- WNi2Ir [I-4m2]: r²SCAN nearest-neighbour Ni–Ir distance 2.60 Å, nearest-neighbour W–Ni distance 2.60 Å
- Ba3P2S8 [P-3m1]: r2SCAN+rVV10 nearest-neighbour P–S distance 2.01 Å, nearest-neighbour Ba–S distance 3.07 Å
- LaCu2In3 [P6/mmm]: r²SCAN nearest-neighbour Cu–In distance 2.73 Å, nearest-neighbour La–Cu distance 3.41 Å
- Li2Pb9(P4O13)2(P2O7)2 [P-1]: r²SCAN nearest-neighbour P–O distance 1.49 Å, nearest-neighbour Li–O distance 1.94 Å, nearest-neighbour Pb–O distance 2.36 Å
- Ba3AgIn [Cmcm]: r2SCAN+rVV10 nearest-neighbour Ba–In distance 3.50 Å, nearest-neighbour Ba–Ag distance 3.53 Å
- Er2CuB4O10 [P21/c]: r²SCAN nearest-neighbour B–O distance 1.41 Å, nearest-neighbour Cu–O distance 1.93 Å, nearest-neighbour Er–O distance 2.19 Å
- As1 B2 Ta3 [P6<sub>3</sub>/mmc]: r²SCAN nearest-neighbour Ta–B distance 2.25 Å, nearest-neighbour Ta–As distance 2.65 Å
- S3 Se1 Sn2 [R-3m]: r2SCAN+rVV10 nearest-neighbour Sn–S distance 2.58 Å, nearest-neighbour Sn–Se distance 2.68 Å
- Al5 Mo1 [P321]: r²SCAN shortest Al–Al bond length 2.70 Å, nearest-neighbour Mo–Al distance 2.70 Å
- IrAu2Zn8 [Immm]: r²SCAN nearest-neighbour Ir–Zn distance 2.60 Å, shortest Zn–Zn bond length 2.62 Å, nearest-neighbour Au–Zn distance 2.65 Å
- Cl4 F2 K2 Nb1 [C2/m]: r2SCAN+rVV10 nearest-neighbour Nb–F distance 1.91 Å, nearest-neighbour Nb–Cl distance 2.45 Å, nearest-neighbour K–F distance 2.95 Å
- Al3 Ce1 Pd1 [I4mm]: r²SCAN nearest-neighbour Pd–Al distance 2.45 Å, nearest-neighbour Ce–Al distance 3.19 Å
- Al1 Cu3 [Pm-3n]: r²SCAN shortest Cu–Cu bond length 2.30 Å, nearest-neighbour Cu–Al distance 2.58 Å
- Ba1 Ca1 In4 Pd2 [Amm2]: r²SCAN nearest-neighbour Pd–In distance 2.75 Å, nearest-neighbour Ca–Pd distance 2.99 Å, nearest-neighbour Ba–Pd distance 3.00 Å
- LaPt2GeSi [P4/nmm]: r²SCAN nearest-neighbour Pt–Si distance 2.41 Å, nearest-neighbour Pt–Ge distance 2.55 Å, nearest-neighbour La–Ge distance 3.28 Å
- Ca2 In1 Pt2 [Immm]: r²SCAN shortest Pt–Pt bond length 2.70 Å, nearest-neighbour Pt–In distance 2.72 Å, nearest-neighbour Ca–Pt distance 3.05 Å